Simulation summary

| Crystal | Space group | System | Functional | Remark | Result |
|---|---|---|---|---|---|
| TiWCo4 | F-43m | - | MS2 | doubtful: it includes the strain energy of another functional's geometry | formation enthalpy -0.13 eV/atom |
| BaPbZr2O6 | I4mm | +0.5% uniaxial strain along [100] | AM05 | - | calculated electronic band gap 3.22 eV |
| TaNbV3Mn | R3m | +1% biaxial strain in the (0001) plane | WC | - | density of states N(E) averaged over approximately E_F ± 0.2 eV 0.518 states/eV per atom |
| Co1 Mn4 P1 | P4/mcc | - | LDA | doubtful: it includes the strain energy of another functional's geometry | formation enthalpy -0.11 eV/atom |
| In3GaP2As2 | Pmm2 | - | LDA | doubtful: the gap is so narrow that the bands may be crossed or inverted | calculated minimum vertical band gap 0.023 eV |
| In2Al2AsSb3 | R3m | - | LDA | - | a 4.367 Å; c lattice constant 42.89 Å; density 5.090 g/cm^3; mean nearest-neighbour (NN) spacing 2.630 Å |
| 6H-ZnS | - | under biaxial strain of +1.6% in the (0001) plane, other dimensions fixed | Stillinger-Weber (force field) | - | energy relative to the unstrained structure 4.858 meV per atom; ⟨σ_∥⟩ (tension positive) 2.385 GPa |
| Ni1 Pd1 Ru6 Si4 | Pm | -2.25% isotropic strain within the (001) plane | MACE-MPA-0 (machine-learned potential) | - | volume 12.8 Å3/atom |